| Crystal | Case | Functional | Remark | Result |
|---|---|---|---|---|
| InGaZnO4 (amorphous) | O atom (bonded to 1 In, 1 Ga and 2 Zn; to 1 In and 2 Zn without the defect; 3.94 Å from the defect) at interstitial H (charge -1; as a hydroxyl; nearest metals Ga at 2.5 Å, Ga at 2.5 Å, Ga at 2.8 Å, Ga at 2.9 Å and In at 3.0 Å) | HSE06 on r2SCAN geometries | such values missed their lab check; a learned potential made the glass; metals trap two of the electrons, and in HSE06 such forms are almost never as stable as charge +1; includes a lasting rearrangement of the glass | ¹⁷O QCC (C_Q) -3.86 MHz |
| amorphous In-Zn oxide (In:Zn = 1:3) | O atom (bonded to 1 In and 3 Zn at 1.88 to 2.19 Å), defect-free, quenched sample 4 | LAK on r2SCAN geometries | such values missed their lab check; a learned potential made the glass | ¹⁷O QCC (C_Q) 2.78 MHz |
| amorphous In-Zn-O with In:Zn = 1:1 | O atom (bonded to 3 In and 1 Zn; 3.49 Å from the defect) at an O vacancy holding one H (charge -1; as H on metal; the missing O was bonded to 3 In and 1 Zn; nearest metals In at 1.7 Å, In at 2.3 Å, In at 2.5 Å, In at 2.5 Å and Zn at 3.5 Å) | HSE06 on r2SCAN geometries | such values missed their lab check; a learned potential made the glass; it may ionize in a larger cell; metals trap two of the electrons, and in HSE06 such forms are almost never as stable as charge +1 | ¹⁷O QCC (C_Q) -2.70 MHz |
| amorphous In-Ga-Zn oxide (In:Ga:Zn = 4:1:1) | O atom (bonded to 3 In and 1 Ga; 3.18 Å from the defect) at an O vacancy holding two H (charge 0; as two H on metals; the missing O was bonded to 3 In and 1 Zn; nearest metals In at 2.1 Å, In at 2.1 Å, In at 2.1 Å, In at 3.3 Å and In at 3.8 Å) | HSE06 on r2SCAN geometries | such values missed their lab check; a learned potential made the glass; includes a lasting rearrangement of the glass | ¹⁷O QCC (C_Q) -1.83 MHz |
| amorphous In-Ga-O with In:Ga = 3:1 | O atom (bonded to 3 Ga at 1.85 to 2.14 Å), pristine structure from quench run 4 | r2SCAN with semicore states | such values missed their lab check; a learned potential made the glass | ¹⁷O QCC (C_Q) 3.97 MHz |
| amorphous In-Ga-Zn oxide (In:Ga:Zn = 5:1:6) | O atom (bonded to 1 In and 3 Zn; 2.67 Å from the defect) at an O vacancy holding two H (charge +2; as one H on metal and a hydroxyl; the missing O was bonded to 1 In and 3 Zn; nearest metals Zn at 1.8 Å, In at 2.0 Å, Zn at 2.4 Å, Zn at 2.4 Å and In at 3.6 Å) | r2SCAN | such values missed their lab check; a learned potential made the glass; includes a lasting rearrangement of the glass; the sign means little, as η is near 1 | ¹⁷O QCC (C_Q) -3.46 MHz; asymmetry parameter η of the electric field gradient tensor 0.92 |
| amorphous In-Ga-O with In:Ga = 1:1 | O atom (bonded to 2 In and 2 Ga; to 2 In and 1 Ga without the defect; 3.44 Å from the defect) at an O vacancy holding one H (charge -1; as H on metal; the missing O was bonded to 1 In and 2 Ga; nearest metals In at 1.5 Å, Ga at 1.7 Å, Ga at 2.7 Å, Ga at 3.5 Å and In at 3.7 Å) | r2SCAN | such values missed their lab check; a learned potential made the glass; metals trap two of the electrons, and in HSE06 such forms are almost never as stable as charge +1 | ¹⁷O QCC (C_Q) -2.31 MHz; asymmetry parameter η of the electric field gradient tensor 0.56 |
| amorphous phase of In-Ga-Zn-O with 4:2:3 cation stoichiometry | O atom (bonded to 1 In, 1 Ga and 2 Zn; 2.94 Å from the defect) at an O vacancy holding one H (charge +1; as H on metal; the missing O was bonded to 3 In; nearest metals In at 2.0 Å, In at 2.2 Å, In at 2.2 Å, Ga at 3.0 Å and Zn at 3.1 Å) | r2SCAN | such values missed their lab check; a learned potential made the glass | ¹⁷O QCC (C_Q) 3.23 MHz; asymmetry parameter η of the electric field gradient tensor 0.34 |